Computed values

GGA-PBEsol gives Pbca-HfO₂ (antipolar orthorhombic polymorph) (clamped to the polar phase's (111) plane at -2% biaxial strain, in its own lowest orientation) (remark: not checked against measurements) an energy above the polar Pca2_1 film of -22.8 meV per formula unit.